Simulation summary

According to r2SCAN+rVV10, the band of the antisymmetric N-H stretch of weakly hydrogen-bonded NH2 bonded to Si (9 modes per cell) on NH2/NH-terminated β-Si3N4(0001) (6.0 NH2 nm⁻², 6.0 NH nm⁻²) (1.5 nm² per periodic cell) (remark: not checked against measurements) has a surface-normal component of the infrared intensity per cell of 34 km/mol. According to r2SCAN+rVV10, the band of the rock of BH2 bonded to Si (one mode per cell) at the reacting site after the step BH3(g) → BH2* + H* (at the two atoms of one dimer (bare Si and bare Si)) on Si(001)-2×1 surface without adsorbates (2.4 nm² per periodic cell) (remark: not checked against measurements; this method's intensities are noisy on Si and Ge, and weak ones by twofold or more; the product may have lower forms) has a surface-normal component of the infrared intensity per cell of 0.0 km/mol. At the rev-vdW-DF2 level, the band of the rock of CH3 bonded to Si (mixed with the antisymmetric Si-C stretch of CH3 bonded to Si; motion of the slab's own bonds; the 3rd highest in wavenumber of 3 such; 12 modes per cell) on alpha-cristobalite SiO2(101) with mixed OSiMe3/OH termination (2.4 and 2.4 groups/nm², respectively) (1.6 nm² per periodic cell) (remark: not checked against measurements; one of several forms of this termination; less sure, as it couples to atoms that were held) shows a surface-normal component of the infrared intensity per cell of 2.8 km/mol. At the rev-vdW-DF2 level, the band of the antisymmetric deformation of CH3 bonded to N (mixed with the umbrella of CH3 bonded to N; the higher in wavenumber of 2 such; 2 modes per cell) at the reacting site after the step SiMe3(NMe2) → SiMe3* + NMe2* on bare monoclinic HfO2(-111) (1.3 nm² cell) (remark: not checked against measurements; the product may have lower forms) shows a surface-normal component of the infrared intensity per cell of 4.7 km/mol.